With rVV10, we obtain for Sn substituting for Sb (Sn_Sb) (next to 1 Cd and 3 In) in trigonal SrInCdSb2 (P3m1, #156) (doped with 25% tin) an average DOS within approximately ±0.4 eV of the Fermi level of 0.265 states/eV per atom.
With PBE+rVV10L, we obtain for monoclinic Ag2As2S3Se3 (Cm, #8) an average DOS within approximately ±0.4 eV of the Fermi level of 0.276 states/eV per atom.
With r²SCAN, we obtain for Zr substituting for Ti (site 1 of 2) in Ti3TaSi8 (Cm) (1 in 6) an average DOS within approximately ±0.4 eV of the Fermi level of 0.307 states/eV per atom.
Calculations on Pt substituting for Ir (Pt_Ir) in A15 Ti3Ir (1 in every 8 substituted) with GGA-PBEsol yield an average DOS within approximately ±0.4 eV of the Fermi level of 1.316 states/eV per atom.
Calculations on a neutral missing Bi atom (V_Bi) in tetragonal Bi2Pd (I4/mmm, #139) (biaxial ε_∥ = -1.2% on (001), 27 atoms/cell) with PBE+D3(BJ) yield an average DOS within approximately ±0.4 eV of the Fermi level of 0.369 states/eV per atom.
Calculations on a neutral W vacancy in WMo2C3 (P-6m2) (24-atom cell) with LDA yield an average DOS within approximately ±0.4 eV of the Fermi level of 0.305 states/eV per atom.
With r²SCAN, we obtain for monoclinic CaZrCo4Si4 (C2/m, #12) an average DOS within approximately ±0.4 eV of the Fermi level of 0.475 states/eV per atom.
Calculations on N substituting for C (N_C) (site 3 of 5) in monoclinic Hf7ZrC8 (C2/m, #12) (doped with 6.25% nitrogen) with GGA-PBE yield an average DOS within approximately ±0.4 eV of the Fermi level of 0.141 states/eV per atom.
With GGA-PBEsol, we obtain for Zr substituting for Ti in γ-TiAl (P4/mmm) (25% Zr) an average DOS within approximately ±0.4 eV of the Fermi level of 0.850 states/eV per atom.
Calculations on a neutral missing Ta atom (V_Ta) in trigonal TaWS2Se2 (P3m1, #156) (24 atoms per supercell) with LDA yield an average DOS within approximately ±0.4 eV of the Fermi level of 0.264 states/eV per atom.
With GGA-PBE, we obtain for orthorhombic TaW2Si6 (Fmmm, #69) an average DOS within approximately ±0.4 eV of the Fermi level of 0.246 states/eV per atom.
Calculations on Hf substituting for Ta (Hf_Ta) in cubic TaNbCr4 (F-43m, #216) (1 in every 4 substituted) with GGA-PBEsol (remark: doubtful) yield an average DOS within approximately ±0.4 eV of the Fermi level of 0.904 states/eV per atom.
With LDA, we obtain for Hf substituting for Ti (Hf_Ti) (12-fold site) in orthorhombic Ti3Rh5 (Pbam, #55) (doped with 16.7% hafnium) an average DOS within approximately ±0.4 eV of the Fermi level of 0.534 states/eV per atom.
Calculations on Mg substituting for Pb in Ti3Pb (P63/mmc) (under +1.2% of biaxial strain in the (0001) plane, 25% Mg) with GGA-PBE yield an average DOS within approximately ±0.4 eV of the Fermi level of 1.242 states/eV per atom.
With GGA-PBE, we obtain for a neutral missing Ge atom (V_Ge) (site 1 of 4) in triclinic W5Ge4Si6 (P1, #1) (30 atoms per supercell) an average DOS within approximately ±0.4 eV of the Fermi level of 0.316 states/eV per atom.
With LDA, we obtain for monoclinic Si5PC2 (Cm, #8) (dopants close together) an average DOS within approximately ±0.4 eV of the Fermi level of 0.193 states/eV per atom and a pairwise interaction energy ΔE_int (positive = repulsive) of -0.937 eV.